Calculated properties

Formula & Case & Theory & Remark & Shortest adsorbate–surface N–Zr distance [angstrom] & Shortest adsorbate–surface N–O distance [angstrom] \\
\hline
atomic N on bare m-ZrO$_{2}$ ($\bar{1}$11) & 0.75/nm² coverage & r²SCAN+rVV10 & a bond of the surface opens & 2.10 & 1.29 \\